Calculated properties

crystal & case & theory & remark & initial-state O 1s core-level shift (CLS) from the mean O binding energy in the defect-free film [eV] & initial-state O 1s core-level shift (CLS) from the same atom's binding energy in the pristine structure [eV] \\
\hline
glassy InGaZnO$_4$ & O atom (bonded to 1 In, 1 Ga and 1 Zn; 2.74 Å from the defect) at an O vacancy holding one H (charge +1; as H on metal; the missing O was bonded to 1 In, 1 Ga and 1 Zn; nearest metals Ga at 2.0 Å, Zn at 2.0 Å, In at 2.5 Å, Zn at 3.2 Å and In at 3.4 Å) & r2SCAN & not checked against measurements; a learned potential made the glass; without the cell's charged background, about 0.2 eV higher per unit of positive charge; with the core hole its sign may differ & 0.08 & 0.20 \\